Calculated properties

1. Fe4Al3Si (space group I4/mmm, tetragonal): DFT-r2SCAN shear modulus 80 GPa, Young's modulus 191 GPa
2. nickel cobalt sulfide (space group Fd-3m, cubic): DFT-r2SCAN shear modulus 60 GPa, Young's modulus 158 GPa
3. HoAsSe (space group Pnma, orthorhombic): DFT-r2SCAN shear modulus 55 GPa, Young's modulus 135 GPa
4. AlTi15N16 (space group Im-3m): DFT-r2SCAN shear modulus 203 GPa, Young's modulus 495 GPa
5. Ag2HgSiSe3S (space group Pmn21, orthorhombic): r2SCAN+rVV10 shear modulus 13 GPa, Young's modulus 37 GPa
6. Zr7Pt10 (space group Cmce): DFT-r2SCAN shear modulus 55 GPa, Young's modulus 152 GPa
7. ordered MoSe0.5S1.5 (space group P-6m2, hexagonal): r2SCAN+rVV10 shear modulus 38 GPa, Young's modulus 94 GPa
8. InGa2N3 (space group P63mc, hexagonal): DFT-r2SCAN shear modulus 85 GPa, Young's modulus 218 GPa
9. CoCr2Se4 (space group C2/m, monoclinic): DFT-r2SCAN shear modulus 42 GPa, Young's modulus 103 GPa
10. Pb2CdRuO6 (space group C2/m): DFT-r2SCAN shear modulus 31 GPa, Young's modulus 86 GPa
11. ZrNiAl (space group P-62m): r2SCAN+rVV10 shear modulus 80 GPa, Young's modulus 203 GPa
12. Cu7Au5 (space group C2/m, monoclinic): DFT-r2SCAN shear modulus 36 GPa, Young's modulus 100 GPa